{"formula": "orthorhombic Ni2PtSi8Ti", "sg": "Cmmm", "xc": "PBE", "calculated band gap [eV]": 0.00}
{"formula": "cubic CoCuO8Rh4", "sg": "F-43m", "case": "uniaxial strain ε = -1.5% along [001]", "xc": "PBEsol", "remark": "doubtful", "density of states within about 0.4 eV of the Fermi level [states/eV per atom]": 0.435, "spin polarisation near the Fermi level [%]": -26.83}
{"formula": "monoclinic Ba2FeO3", "sg": "C2/c", "xc": "PBE+U", "lattice constant a [Å]": 5.784, "lattice constant b [Å]": 11.66, "lattice constant c [Å]": 12.85, "β of the conventional cell [°]": 94.90}
{"formula": "triclinic Al3AsGa3P5", "sg": "P1", "case": "+4.5% shear, axes [100] and [001]", "xc": "GFN1-xTB (tight binding)", "energy relative to the unstrained cell [meV/atom]": 6.489, "shear stress [GPa]": 2.143}